Computed values

low-density a-InGaZnO$_4$ model with ρ = 5.53 g·cm⁻³, Zn atom (bonded to 4 O; 3.35 Å from the defect) at an O vacancy holding two H (charge +2; as one H on metal and a hydroxyl; the missing O was bonded to 1 In and 2 Ga; nearest metals Ga at 1.7 Å, In at 2.2 Å, Ga at 2.5 Å, Zn at 3.0 Å and Ga at 3.5 Å)
functional: r2SCAN meta-GGA
remark: such values missed their lab check; a learned potential made the glass
C_Q (e²qQ/h) of ⁶⁷Zn: -11.4 MHz
EFG asymmetry parameter η: 0.71